Compound  Space group  Case  Functional  Remark  Result
AlLuO6Sc2  R3, #146  -  r2SCAN  -  ΔEf -3.64 eV per atom
AsAu4Ba2Ca2P3  Cm, #8  -  PET-OMAD-S (machine-learned potential)  -  average volume per atom 22.9 Å³ per atom
GeSe5Zn4  I4, #79  -  HSE06  -  ΔEf -0.53 eV per atom
CsNaZnS2  C2/c  -  BLYP+D3(BJ)  -  hole effective mass (harmonic mean over directions) 0.856 m_e
Al3AsBPSb2  Amm2, #38  -  PET-OMAD-S (machine-learned potential)  doubtful: the cell is unstable against strain in DFT  bulk modulus B 66 GPa
BHf3N2  Immm, #71  under biaxial strain of -2.25% in the (001) plane  r2SCAN  -  lowest q = 0 optical phonon frequency ν_opt (minus sign if imaginary) 129.0 1/cm
CuPd2Sn4  R-3m, #166  -  PBEsol  -  lowest q = 0 optical phonon frequency ν_opt (minus sign if imaginary) 52.96 1/cm
AlO6PbSnTi  Pm, #6  -  r2SCAN  -  computed bandgap 0.00 eV
AlGa4Sb6Sc  P3m1, #156  -  PBEsol  without LO-TO splitting  highest Γ-point phonon frequency 314 1/cm
W2NbB2  P4/mbm  -  LDA  -  average DOS within approximately ±0.2 eV of the Fermi level 0.517 states/eV per atom
Ga2SeY2  R-3m, #166  -  r2SCAN  -  average DOS within approximately ±0.2 eV of the Fermi level 0.216 states/eV per atom; unscreened plasma energy averaged over polarisation directions 2.838 eV; Drude ħω_p (ab-plane component) 2.599 eV; Drude plasma frequency for light polarized along c 3.263 eV; direction-averaged resistivity scaling figure of merit (ρ0λ) 38.38 10⁻¹⁶ Ω m²; ρλ perpendicular to the c-axis 46.16 10⁻¹⁶ Ω m²
Al3NbRu4  Pmmm, #47  -  LDA  -  ΔEf -0.59 eV per atom